Hf9In2Ga25 (I4/mmm), far pair by MACE-MPA-0 (machine-learned potential) -> pair interaction energy (negative = attractive) 0.011 eV